Simulation summary

Within DFT (PBEsol), PdPtS2 (space group P2/m) (remark: doubtful: it includes the strain energy of another functional's geometry) is found to have a formation energy of -0.4 eV per atom.